Calculated properties

Task: estimate the MACE-MPA-0 (machine-learned potential) result for Ag5 Ti1 (P4/mmm, No. 123).
Answer: VRH shear modulus G 25.69 GPa, Young's modulus E in the Hill approximation 70.13 GPa, elastic stiffness coefficient c11 128.4 GPa, elastic stiffness coefficient c12 49.45 GPa, elastic stiffness coefficient c13 78.46 GPa and elastic stiffness coefficient c33 111.3 GPa

Q: What does DFT-PBEsol give for Ag1 Br6 Na1 Pt1 (P312, No. 149)?
A: The VRH shear modulus G is 3.77 GPa, the Young's modulus E in the Hill approximation is 10.55 GPa, the elastic stiffness coefficient c11 is 32.54 GPa, the elastic stiffness coefficient c12 is 21.68 GPa and the elastic stiffness coefficient c13 is 10.10 GPa.

Q: What does DFT-PBEsol give for Au1 Li1 Sc1 Tl1 (F-43m, No. 216)?
A: The VRH shear modulus G is 41.62 GPa, the Young's modulus E in the Hill approximation is 107.9 GPa, the elastic stiffness coefficient c11 is 111.3 GPa, the elastic stiffness coefficient c12 is 76.62 GPa and the elastic stiffness coefficient c44 is 73.75 GPa.

Q: What does PET-OMat-S (machine-learned potential) give for Ag2 Si1 Sr1 Te4 (I222, No. 23)?
A: The VRH shear modulus G is 8.94 GPa, the Young's modulus E in the Hill approximation is 23.98 GPa, the Poisson's ratio ν_H in the Hill approximation is 0.341, the longitudinal wave velocity of the polycrystalline aggregate is 2.590 km/s, the polycrystalline shear wave velocity is 1.272 km/s and the elastic-constant Debye temperature T_D is 134.5 K.

Q: What does SevenNet-0 (machine-learned potential) give for Al4 Ta2 Zr1 (I4/mmm, No. 139)?
A: The VRH shear modulus G is 21.98 GPa, the Young's modulus E in the Hill approximation is 62.40 GPa, the elastic stiffness coefficient c11 is 181.2 GPa, the elastic stiffness coefficient c12 is 125.9 GPa, the elastic stiffness coefficient c13 is 101.5 GPa and the elastic stiffness coefficient c33 is 157.7 GPa.

Task: estimate the SevenNet-0 (machine-learned potential) result for Sr3PbSe4 (P4/mmm).
Answer: VRH shear modulus G 20.57 GPa, Young's modulus E in the Hill approximation 52.90 GPa, elastic stiffness coefficient c11 67.58 GPa, elastic stiffness coefficient c12 36.73 GPa, elastic stiffness coefficient c13 18.79 GPa and elastic stiffness coefficient c33 86.11 GPa

Task: estimate the MACE-MPA-0+D3(BJ) (machine-learned potential) result for Sr3SiO (Imma).
Answer: VRH shear modulus G 33.23 GPa, Young's modulus E in the Hill approximation 83.31 GPa, Poisson's ratio ν_H in the Hill approximation 0.254, longitudinal wave velocity of the polycrystalline aggregate 4.943 km/s, polycrystalline shear wave velocity 2.841 km/s and elastic-constant Debye temperature T_D 322.3 K

Task: estimate the PET-OMat-S (machine-learned potential) result for Al1 In3 P3 Sb1 (Pm, No. 6).
Answer: VRH shear modulus G 29.07 GPa, Young's modulus E in the Hill approximation 74.18 GPa, max. Γ phonon freq. (computed cell) 404.1 cm^-1, mixing enthalpy with respect to Pmm2 In₄P₃Sb and Pmm2 Al₄P₃Sb 6.136 meV/atom, Poisson's ratio ν_H in the Hill approximation 0.276 and empirically predicted hardness H_V 4.389 GPa

Task: estimate the Stillinger-Weber (force field) result for Cd3 Hg1 Se5 Te1 Zn2 (Cm, No. 8).
Answer: VRH shear modulus G 28.31 GPa, Young's modulus E in the Hill approximation 72.96 GPa, max. Γ phonon freq. (computed cell) 303.4 cm^-1, mixing enthalpy with respect to Cm Cd₃HgZn₂Te₆ and Cm Cd₃HgZn₂Se₆ 0.209 meV/atom, Poisson's ratio ν_H in the Hill approximation 0.288 and longitudinal wave velocity of the polycrystalline aggregate 3.953 km/s

Q: What does EAM (force field) give for Ag1 Al1 Cu2 (I-4m2, No. 119)?
A: The VRH shear modulus G is 31.75 GPa, the Young's modulus E in the Hill approximation is 87.49 GPa, the elastic stiffness coefficient c11 is 141.3 GPa, the elastic stiffness coefficient c12 is 111.5 GPa, the elastic stiffness coefficient c13 is 107.1 GPa and the elastic stiffness coefficient c33 is 139.8 GPa.

Q: What does PET-OMAD-S (machine-learned potential) give for Al1 Ga3 Te6 (P1, No. 1)?
A: The VRH shear modulus G is 18.39 GPa, the Young's modulus E in the Hill approximation is 44.81 GPa, the Poisson's ratio ν_H in the Hill approximation is 0.218, the longitudinal wave velocity of the polycrystalline aggregate is 3.068 km/s, the polycrystalline shear wave velocity is 1.841 km/s and the elastic-constant Debye temperature T_D is 193.8 K.

Q: What does PET-OMAD-S (machine-learned potential) give for As1 In5 Sb4 (I-4m2, No. 119)?
A: The VRH shear modulus G is 19.91 GPa, the Young's modulus E in the Hill approximation is 51.78 GPa, the elastic stiffness coefficient c11 is 73.71 GPa, the elastic stiffness coefficient c12 is 18.45 GPa, the elastic stiffness coefficient c13 is 36.04 GPa and the elastic stiffness coefficient c33 is 60.90 GPa.

Q: What does DFT-PBEsol give for Ag1 Al2 Sc3 Se8 (R3m, No. 160)?
A: The VRH shear modulus G is 21.02 GPa, the Young's modulus E in the Hill approximation is 57.15 GPa, the max. Γ phonon freq. (computed cell) is 332.6 cm^-1, the mixing enthalpy with respect to F-43m Sc₅AgSe₈ and F-43m Al₅AgSe₈ is -0.139 meV/atom, the Poisson's ratio ν_H in the Hill approximation is 0.360 and the longitudinal wave velocity of the polycrystalline aggregate is 4.501 km/s.

Task: estimate the EAM (force field) result for Au2 Mo1 (Fd-3m, No. 227) (remark: doubtful: the cell is unstable against strain in DFT).
Answer: VRH shear modulus G 70.60 GPa, Young's modulus E in the Hill approximation 193.1 GPa, elastic stiffness coefficient c11 317.7 GPa, elastic stiffness coefficient c12 205.6 GPa, elastic stiffness coefficient c44 82.39 GPa and Poisson's ratio ν_H in the Hill approximation 0.367

Q: What does PET-OMAD-S (machine-learned potential) give for Mg2 Si2 Y1 (P4/mmm, No. 123)?
A: The VRH shear modulus G is 46.07 GPa, the Young's modulus E in the Hill approximation is 113.7 GPa, the elastic stiffness coefficient c11 is 132.2 GPa, the elastic stiffness coefficient c12 is 41.00 GPa, the elastic stiffness coefficient c13 is 32.58 GPa and the elastic stiffness coefficient c33 is 165.6 GPa.

Task: estimate the DFT-PBEsol result for Cd1 O6 Sn2 Sr1 (R3, No. 146).
Answer: VRH shear modulus G 46.70 GPa, Young's modulus E in the Hill approximation 124.8 GPa, max. Γ phonon freq. (computed cell) 606.5 cm^-1, mixing enthalpy with respect to R-3 CdSnO₃ and R-3 SrSnO₃ -2.885 meV/atom, Poisson's ratio ν_H in the Hill approximation 0.336 and longitudinal wave velocity of the polycrystalline aggregate 5.435 km/s

Task: estimate the SevenNet-l3i5 (machine-learned potential) result for C1 Pb2 Si1 Sn4 (I-4, No. 82).
Answer: VRH shear modulus G 7.46 GPa, Young's modulus E in the Hill approximation 21.13 GPa, max. Γ phonon freq. (computed cell) 351.0 cm^-1, Poisson's ratio ν_H in the Hill approximation 0.416, longitudinal wave velocity of the polycrystalline aggregate 2.811 km/s and polycrystalline shear wave velocity 1.068 km/s

Q: What does PET-MAD-S 1.6 (machine-learned potential) give for In5GaP4Bi2 (P3m1)?
A: The VRH shear modulus G is 23.06 GPa, the Young's modulus E in the Hill approximation is 60.37 GPa, the elastic stiffness coefficient c11 is 82.27 GPa, the elastic stiffness coefficient c12 is 35.93 GPa, the elastic stiffness coefficient c13 is 34.33 GPa and the elastic stiffness coefficient c33 is 102.7 GPa.

Task: estimate the PET-OMat-S (machine-learned potential) result for Sc3MgIn2 (P4/mmm).
Answer: VRH shear modulus G 27.33 GPa, Young's modulus E in the Hill approximation 71.25 GPa, elastic stiffness coefficient c11 68.65 GPa, elastic stiffness coefficient c12 55.85 GPa, elastic stiffness coefficient c13 55.49 GPa and elastic stiffness coefficient c33 74.01 GPa

Q: What does MACE-MPA-0 (machine-learned potential) give for Hf2 S1 Sb1 (R3m, No. 160)?
A: The VRH shear modulus G is 47.72 GPa, the Young's modulus E in the Hill approximation is 125.3 GPa, the elastic stiffness coefficient c11 is 150.6 GPa, the elastic stiffness coefficient c12 is 72.68 GPa, the elastic stiffness coefficient c13 is 98.03 GPa and the elastic stiffness coefficient c33 is 181.2 GPa.

Q: What does SevenNet-0+D3(BJ) (machine-learned potential) give for Ag1 I4 Rb2 Tl1 (P2/m, No. 10)?
A: The VRH shear modulus G is 3.98 GPa, the Young's modulus E in the Hill approximation is 10.76 GPa, the Poisson's ratio ν_H in the Hill approximation is 0.350, the longitudinal wave velocity of the polycrystalline aggregate is 1.869 km/s, the polycrystalline shear wave velocity is 0.898 km/s and the elastic-constant Debye temperature T_D is 86.73 K.

Task: estimate the MACE-MPA-0 (machine-learned potential) result for Ag1 Cd2 Ga1 Te4 (Pmn2₁, No. 31).
Answer: VRH shear modulus G 13.11 GPa, Young's modulus E in the Hill approximation 34.88 GPa, Poisson's ratio ν_H in the Hill approximation 0.331, longitudinal wave velocity of the polycrystalline aggregate 3.065 km/s, polycrystalline shear wave velocity 1.541 km/s and elastic-constant Debye temperature T_D 158.3 K

Task: estimate the MACE-MPA-0 (machine-learned potential) result for Ag5 Sc1 Si1 (P4/mmm, No. 123).
Answer: VRH shear modulus G 21.71 GPa, Young's modulus E in the Hill approximation 59.43 GPa, elastic stiffness coefficient c11 99.86 GPa, elastic stiffness coefficient c12 57.96 GPa, elastic stiffness coefficient c13 65.78 GPa and elastic stiffness coefficient c33 100.4 GPa

Q: What does PBEsol+D3(BJ) give for Cd2 Hg1 S1 Se2 (P3m1, No. 156)?
A: The VRH shear modulus G is 13.28 GPa, the Young's modulus E in the Hill approximation is 37.07 GPa, the elastic stiffness coefficient c11 is 81.50 GPa, the elastic stiffness coefficient c12 is 49.40 GPa, the elastic stiffness coefficient c13 is 45.32 GPa and the elastic stiffness coefficient c33 is 87.28 GPa.